Simulation summary

According to r²SCAN, wurtzite AlN with Zn on 12.5% of the cation sites and Sn on 12.5% of the cation sites (stress-free, one quasi-random Al36Zn6Sn6N48 cell, single domain) (remark: the same calculation in r2SCAN+rVV10 missed its lab check) has a d33 of 5.5 pm/V, a d31 of -2.4 pm/V, a d15 of -3.4 pm/V and an effective d33,f of a film clamped by its substrate, along c of 4.08 pm/V.
According to HSE06, O-substituted wurtzite GaN (anion-site fraction 6.25%) with compensating cation vacancies (cation-site fraction 2.08%) (no applied stress or strain, Ga₄₇N₄₅O₃ cell, mono-domain) (remark: the same calculation in r2SCAN+rVV10 missed its lab check) has a d33 of 2.7 pm/V, a d31 of -1.5 pm/V, a d15 of -3.2 pm/V and an effective d33,f of a film clamped by its substrate, along c of 1.95 pm/V.
According to HSE06, polar Pca2₁ HfO₂ with cation-site fractions of 6.25% Y and 6.25% Ta (mechanically free, single Hf₂₈Y₂Ta₂O₆₄ SQS, monodomain, long axis as 1, polarization as 3, sign of P taken from the fluorite reference) (remark: not checked against measurements) has a d33 of -1.7 pm/V, a d31 of -4.4 pm/V, a d32 of -1.4 pm/V, a d15 of -3.5 pm/V, a d24 of 5.9 pm/V and an effective d33,f of a film clamped by its substrate, along c of -3.27 pm/V.
According to LDA, wurtzite AlN with Ga on 8.33% of the cation sites and La on 8.33% of the cation sites (stress-free, one quasi-random Al40Ga4La4N48 cell, single domain) (remark: the same calculation in r2SCAN+rVV10 missed its lab check) has a d33 of 7.2 pm/V, a d31 of -3.1 pm/V, a d15 of -6.2 pm/V and an effective d33,f of a film clamped by its substrate, along c of 5.10 pm/V.
At the r²SCAN level, Pca2_1 ZrO₂:(Al,Ge) with 6.25% Al and 3.12% Ge on the cation sublattice and 1.56% charge-compensating V_O on the O sublattice (mechanically free, single Zr₂₉Al₂GeO₆₃ SQS, monodomain, long axis as 1, polarization as 3, sign of P taken from the fluorite reference) (remark: not checked against measurements; the polar phase is strongly distorted) shows a d33 of -1.1 pm/V, a d31 of -2.5 pm/V, a d32 of -3.8 pm/V, a d15 of -4.4 pm/V, a d24 of 15.4 pm/V and an effective d33,f of a film clamped by its substrate, along c of -3.08 pm/V.
According to LDA, wurtzite GaN with Yb on 4.17% of the cation sites (stress-free, one quasi-random Ga46Yb2N48 cell, single domain) (remark: the same calculation in r2SCAN+rVV10 missed its lab check) has a d33 of 3.4 pm/V, a d31 of -1.7 pm/V, a d15 of -3.6 pm/V and an effective d33,f of a film clamped by its substrate, along c of 2.41 pm/V.
According to PBEsol, Pca2_1 ZrO₂:(La,Y) with 3.12% La and 3.12% Y on the cation sublattice and 1.56% charge-compensating V_O on the O sublattice (mechanically free, single Zr₃₀LaYO₆₃ SQS, monodomain, long axis as 1, polarization as 3, sign of P taken from the fluorite reference) (remark: not checked against measurements) has a d33 of -2.9 pm/V, a d31 of -1.5 pm/V, a d32 of -3.8 pm/V, a d15 of -2.9 pm/V, a d24 of 9.3 pm/V and an effective d33,f of a film clamped by its substrate, along c of -4.66 pm/V.
According to HSE06, wurtzite Al0.67Sc0.33N with La on 8.33% of the cation sites (stress-free, one quasi-random Al28Sc16La4N48 cell, single domain) (remark: the same calculation in r2SCAN+rVV10 missed its lab check) has a d33 of 20.2 pm/V, a d31 of -7.8 pm/V, a d15 of -4.8 pm/V and an effective d33,f of a film clamped by its substrate, along c of 11.29 pm/V.
At the LDA level, wurtzite GaN doped with 25% Sb on the cation sites (zero pressure, one Ga₃₆Sb₁₂N₄₈ SQS, single-domain state) (remark: the same calculation in r2SCAN+rVV10 missed its lab check; the gap is narrow, which makes responses unsure; functionals disagree widely) shows a d33 of -2.5 pm/V and an effective d33,f of a film clamped by its substrate, along c of -1.30 pm/V.
According to HSE06, wurtzite ZnO alloyed with Li and Al at 8.33% and 8.33% of the cation sites, respectively (zero pressure, one Zn₄₀Li₄Al₄O₄₈ SQS, single-domain state) (remark: the same calculation in r2SCAN+rVV10 missed its lab check) has a d33 of 10.1 pm/V, a d31 of -4.8 pm/V, a d15 of -9.3 pm/V and an effective d33,f of a film clamped by its substrate, along c of 5.52 pm/V.
At the LDA level, Pca2_1 HfO₂:(Al,Gd) with 3.12% Al and 3.12% Gd on the cation sublattice and 1.56% charge-compensating V_O on the O sublattice (mechanically free, single Hf₃₀AlGdO₆₃ SQS, monodomain, long axis as 1, polarization as 3, sign of P taken from the fluorite reference) (remark: not checked against measurements) shows a d33 of -2.6 pm/V, a d31 of -2.0 pm/V, a d32 of -1.7 pm/V, a d15 of -1.5 pm/V, a d24 of 8.9 pm/V and an effective d33,f of a film clamped by its substrate, along c of -3.86 pm/V.
According to r²SCAN, polar orthorhombic (Pca21) HfO2 with Y on 3.12% of the cation sites, Sc on 3.12% of the cation sites and compensating vacancies on 1.56% of the O sites (stress-free, one quasi-random Hf30YScO63 cell, single domain, axis 1 the long one and 3 along the polarization as counted from fluorite) (remark: not checked against measurements) has a d33 of -1.4 pm/V, a d31 of -3.3 pm/V, a d32 of -1.6 pm/V, a d15 of -3.0 pm/V, a d24 of 6.8 pm/V and an effective d33,f of a film clamped by its substrate, along c of -2.87 pm/V.